First-principles data

transition-state theory on optB88-vdW//r²SCAN+rVV10 run on amorphous SiO2 with 4.1 OH/nm², reaction [CH3O3S]* + Mo(CO)6 → [CH3O3S]Mo(CO)5* + CO at a full inhibitor layer of methanesulfonic acid (bound by MeSO3H + OH* → CH3SO3* + H2O; 3.4 per nm²), in-plane cell area 1.45 nm², pressure of the gas 10 Pa (remark: not checked against measurements; one patch of a glass that a learned potential made; the slab has a lower form; with estimated vibrations) finished: Arrhenius parameter Ea for the rate constant from the adsorbed state at 250 °C = 1.49 eV, log10 of the rate constant from the adsorbed state in s⁻¹ at 250 °C = -1.4, log10 of the backward rate constant (s⁻¹) at 250 °C = 7.9, activation energy from the local Arrhenius slope for gaseous product desorption at 250 °C = 0.15 eV, decadic logarithm of the rate constant for release of the gaseous product from the surface in s⁻¹ at 250 °C = 12.1, decadic logarithm of the reaction probability per incident molecule at 250 °C = -11.4
transition-state theory on optB88-vdW//r²SCAN+rVV10 run on amorphous Si3N4 with 4.3×10¹⁴ cm⁻² NH2 and 4.3×10¹⁴ cm⁻² NH, reaction N-H* + HfCl4 → N-HfCl3* + HCl at a full inhibitor layer of butanoic acid (bound by nPrCOOH + NH2* → C4H7O2* + NH3; 4.3 per nm²), in-plane cell area 1.16 nm², pressure of the gas 10 Pa (remark: not checked against measurements; from a constrained structure, not a true saddle; its edge-sharing tetrahedra may be unusually reactive; one patch of a glass that a learned potential made; the slab has a lower form; the true top may be higher; with estimated vibrations) finished: Arrhenius parameter Ea for the rate constant from the adsorbed state at 250 °C = 1.42 eV, log10 of the rate constant from the adsorbed state in s⁻¹ at 250 °C = -0.6, decadic logarithm of the reaction probability per incident molecule at 250 °C = -8.2